First-principles data

Calculations on the magnesium vacancy in magnesia (spin-polarized, total moment 2 μB at charge state 0 and 1 μB at charge state -1) with hybrid DFT (HSE06) (remark: such values missed their lab check) yield an effective phonon energy ħΩ in charge state 0, along the 0/-1 configuration coordinate of 51 meV, a Franck–Condon energy E_FC in final charge state -1, from the ground-state geometry of initial charge state 0 of 1.19 eV, an electron–phonon coupling strength (Huang–Rhys factor) in charge state -1, from the geometry of charge state 0 of 17 and an effective phonon energy ħΩ in charge state -1, along the 0/-1 configuration coordinate of 63 meV.

Calculations on an O atom (bonded to 3 In and 1 Ga at 2.04 to 2.34 Å) in non-crystalline In-Ga oxide of metal composition In:Ga = 2:1 (undefected host, quenched structure no. 5) with r2SCAN with semicore states (remark: such values missed their lab check; a learned potential made the glass) yield a ¹⁷O quadrupolar coupling constant C_Q of 2.82 MHz.

With transition-state theory on rev-vdW-DF2//r2SCAN+rVV10, we obtain for the reaction O-H* + AlCl3 → O-AlCl2* + HCl (first ligand exchange) on amorphous Ta2O5 surface bearing 4.7 OH groups per nm² (1.27 nm² surface cell) (remark: r2SCAN+rVV10 missed its lab check on barriers; a higher saddle may lie on the way; one patch of a glass that a learned potential made; other bonds change too) a log10 of the surface reaction rate constant in s⁻¹, starting from the adsorbed state, at 100 °C of -2.4, a log10 of the surface reaction rate constant in s⁻¹, starting from the adsorbed state, at 200 °C of 0.9, a log10 of the surface reaction rate constant in s⁻¹, starting from the adsorbed state, at 300 °C of 3.0 and a log10 of the surface reaction rate constant in s⁻¹, starting from the adsorbed state, at 400 °C of 4.5.

Calculations on a single Sb adatom on Rh(100) with r2SCAN+rVV10 (remark: the program warned about an electronic state) yield a nearest-neighbor Rh distance at the lowest-energy site of 2.63 Å, a vertical distance above the outermost atom of the clean surface, at the minimum-energy site of 1.82 Å, a Bader partial charge at the energetically preferred site of 0.39 e and a magnitude of the adatom's Hirshfeld magnetic moment (spin only) at the lowest-energy site of 0.00 Bohr magnetons.

Calculations on a free-standing wire, 1.51 nm across and running along [001], of titanium disilicide (space group Cmcm, orthorhombic) (wire stoichiometry Ti15Si30, 45 atoms in the 1D unit cell, temperature 300 K, axial current flow) with RPBE on rescaled r2SCAN geometries (remark: not checked against measurements) yield a ballistic conductance of 5.65 G₀, a ballistic Landauer conductance per cross-sectional area G/A of 0.240 ×10¹⁵ S/m², a ballistic conductance per area normalized to the bulk value of 0.656, a conductivity normalised by its bulk value at the same constant τ of 0.320 and a majority-spin fraction of the ballistic conductance of 51 %.

With DFT (r2SCAN), we obtain for an In atom (bonded to 6 O; 3.75 Å from the defect) at interstitial H (charge +1; as a hydroxyl; nearest metals Ga at 2.5 Å, In at 2.6 Å, In at 2.8 Å, In at 3.1 Å and In at 3.3 Å) in non-crystalline In–Ga–Zn oxide with [In]:[Ga]:[Zn] = 3:2:1 (remark: not checked against measurements; a learned potential made the glass; without the cell's charged background, about 0.2 eV higher per unit of positive charge; with the core hole its sign may differ) an initial-state In 1s core-level shift (CLS) from the mean In binding energy in the defect-free film of -0.31 eV and a ΔE_B(In 1s, initial state) with respect to the same site in the defect-free cell of 0.02 eV.

With DFT (r2SCAN), we obtain for gallium antimonide (space group F-43m, cubic) ((111)[-1-12] shear loading, all other σ_ij = 0) a shortest interatomic distance d(Ga–Sb) at the highest stress for pairs that were neighbours before straining of 2.61 Å and a max. Ga-Sb interatomic distance at max. stress (zero-strain neighbor list) of 2.79 Å.

Calculations on the CH3OH* → CH3O* + H* step on an Ru(10-15) slab with 1.2 chd per nm² already adsorbed (1.69 nm² cell, chd: 1,3-cyclohexadiene) with harmonic transition-state theory on rev-vdW-DF2 (remark: this method missed its lab check on clean surfaces' barriers; any barrier to entering the layer is left out) yield a log₁₀ of the reaction probability per gas-surface collision at 300 °C, without blocking by the layer of -0.2.

With DFT (r2SCAN), we obtain for an oxygen–aluminum defect pair (O_i–Al_Si) in silicon (spin-polarized, total moment 0 μB at charge state +1 and 1 μB at charge state 0) (remark: one charge is never the lowest (negative U); one charge would lose its carrier to a band; one vibration describes it poorly; from an extrapolated curve; such barriers missed their lab check, and real ones can be far lower) a classical electron-capture energy barrier from the crossing of the configuration-coordinate curves, initial charge +1 of 0.01 eV.

With ωB97X-D3(BJ), we obtain for the reactant complex of the gas-phase abstraction MoH2(EtCp)2 + CH3 → MoH2(cyclo[C(CH2CH2)CHCHCHCH])(EtCp) + CH4 (spin doublet) a C–H separation for the bond that undergoes scission in the reaction of 1.10 Å, a C-H MBO (bond broken on reaction) of 0.97, a r(C–H) for the bond made in the reaction of 3.38 Å and a Mayer bond order (MBO) of the C–H bond created during the reaction of 0.00.

With HSE06+rVV10 on r2SCAN+rVV10 geometries, we obtain for Ga single atom + V_Te(top) + V_Te(bottom), same column, in free-standing 1H-MoTe2 monolayer (remark: the same calculation in r2SCAN+rVV10 missed its lab check; at its deepest site the atom has taken the place of one Mo, which it pushed off) an E_b at the lowest-energy site, relative to the free atom (positive = bound) of 3.75 eV and an energy at the most stable site relative to an adatom on the pristine sheet of -2.10 eV.

Calculations on a vacancy–arsenic defect pair (V_B–As_B) in zinc-blende boron arsenide (charge -1, atom: As with 4 As at 2.37 to 2.40 Å, part of the defect) with r2SCAN ΔSCF (remark: such values missed their lab check; one k-point can split like atoms by about 0.3 eV) yield an As 3d BE shift due to initial-state effects, relative to the perfect lattice of 0.47 eV.

Calculations on Hacac adsorbed on Al-terminated Ni2Al3(10-11) (Hacac: acetylacetone (enol)) with RPBE//rev-vdW-DF2 (remark: the same calculation in rev-vdW-DF2 missed its lab check) yield a surface binding energy of the adsorbate, E_b (negative if bound) of -1.48 eV and a formation energy relative to CH4(g), H2O(g) and H2(g) of 4.63 eV.

With r2SCAN ΔSCF, we obtain for Cd on Ga's site next to Sc on Ga's site in wurtzite GaN (space group P63mc) (charge -1, atom: Cd with 4 N at 2.18 Å, part of the defect) (remark: such values missed their lab check, which had only other elements) a Cd 3d XPS chemical shift vs. Cd on the Ga site (q = -1) of 0.06 eV, a Cd 3d initial-state CLS vs. Cd_Ga (q = -1) of 0.09 eV and a final-state component of the Cd 3d CLS (vs. Cd_Ga with q = -1) of -0.03 eV.

With r2SCAN on r2SCAN+rVV10 geometries, we obtain for a surface Pd atom (bonded to 9 Pd, and to N and Si of the adsorbate; 0.1 Å above the adsorbate-free surface's top heavy atom) beside reacted SiH(NMe2)3 (split into C6H18N3Si (on Pd) and H (on Pd)) on clean Pd(111) surface (surface coverage 0.95 nm⁻²) (remark: other products may be lower) a ground-state partial charge on Pd from Bader analysis of 0.06 e and a final-state partial charge on Pd from Bader analysis, including the charge of the core hole of 0.22 e.

Calculations on gaseous Cu(nacnac)(OH2) (name: aqua(N,N'-dimethyl-2,4-pentanediiminato)copper) with B2GP-PLYP-D3(BJ)//ωB97X-D3(BJ) (remark: not checked against measurements; the ion is at best metastable) yield an E(neutral) − E(anion) at the optimised anion geometry (weakly bound fragments) of 0.37 eV.

With LAK on r2SCAN geometries, we obtain for a Ga atom (bonded to 5 O at 1.82 to 2.29 Å) in amorphous In-Ga-Zn oxide (In:Ga:Zn = 3:1:1) (defect-free, quenched sample 8) (remark: such values missed their lab check; a learned potential made the glass; the sign means little, as η is near 1) a nuclear quadrupole coupling constant C_Q of ⁷¹Ga of -18.3 MHz.

With PBEsol ΔSCF on r2SCAN geometries, we obtain for a hydrogen–magnesium defect pair (H_i–Mg_In) in indium(III) phosphide (charge 0, atom: Mg with 1 H at 2.06 Å and 3 P at 2.44 to 2.45 Å, part of the defect) (remark: such values missed their lab check, which had only other elements; one k-point can split like atoms by about 0.3 eV; the frozen core may make Mg's shifts 10 to 20% too large) a Mg 2p XPS chemical shift vs. Mg on the In site (q = -1) of 0.77 eV.

With rev-vdW-DF2, we obtain for SiCH3/ScSi(010) (Sc/Si-terminated, axis convention c < a < b) a shortest adsorbate-surface Si-Si bond length of 2.30 Å, a shortest Si–Sc bond length between adsorbate and surface of 2.84 Å, a maximum C-H bond length within the adsorbate of 1.12 Å and a d_C–Si of the adsorbed species of 1.98 Å.

With PW6B95-D3(BJ)//ωB97X-D3(BJ), we obtain for the reactant complex of the gas-phase ligand exchange Mo((CH3)3CN)2(N(CH3)2)2 + Al(CH3)3 → Mo((CH3)3CN)2(N(CH3)2)(CH3) + Al(N(CH3)2)(CH3)2 (singlet state) (remark: not checked against measurements) a relative enthalpy ΔH at 298 K (isolated reactants taken as zero) of -111.9 kJ mol⁻¹.

With DFT (r2SCAN), we obtain for an O atom (bonded to 3 Ga; 3.45 Å from the defect) (the lower in coupling of 2 such) at an O vacancy with one H 2.4 Å away (charge -1; as H on metal; the missing O was bonded to 4 Ga; the metals nearest to the vacant site are Ga at 1.2 Å, Ga at 1.5 Å, Ga at 3.2 Å, Ga at 3.4 Å and Ga at 3.4 Å) in glassy Ga2O3 (remark: such values missed their lab check; a learned potential made the glass; metals trap two of the electrons) a ¹⁷O quadrupolar coupling constant C_Q of 4.27 MHz and an EFG asymmetry parameter η of 0.62.

Calculations on Sn-O bond breaking by HF(aq) in SnO2 modeled as a Sn(OH)F2-OSn(OH)3 cluster (extra explicit waters: 3, etchant: 1 M, path: new group binds to the metal first) with LC-ωPBE-D3(BJ)/SMD//B3LYP-D4 (remark: this method missed its lab check; the metal has fewer neighbors than in many solids, so may react far more easily than its film; the metal may hold too few waters; ωB97M-V's barriers on metals are below measured ones; forms with a further bridge, which can be much lower, were left out) yield a Gibbs free energy barrier at 25 °C (largest rise from the reactants or any preceding minimum) of 65.4 kJ mol⁻¹ and a log10 of the pseudo-first-order Eyring rate constant per bond in s⁻¹ at 25 °C and 1 mol/L etchant of 1.3.

Calculations on polar orthorhombic (Pca21) Hf0.5Zr0.5O2 with Y on 6.25% of the cation sites and W on 3.12% of the cation sites (stress-free, one quasi-random Zr15Hf14Y2WO64 cell, single domain, axis 1 the long one and 3 along the polarization as counted from fluorite) with hybrid DFT (HSE06) (remark: not checked against measurements) yield an elastic modulus C11 of 329 GPa, an elastic modulus C22 of 393 GPa, an elastic modulus C33 of 390 GPa, an elastic modulus C23 of 126 GPa, an elastic modulus C13 of 95 GPa and an elastic modulus C12 of 124 GPa.

Calculations on Sb migration by the vacancy mechanism in Ru2Al3 (space group I4/mmm) (on Al's site, paired with a vacancy of Al) with optB86b-vdW on r2SCAN geometries (remark: the same calculation in r2SCAN missed its lab check; an upper bound) yield a diffusion activation energy at constant vacancy concentration of 0.90 eV.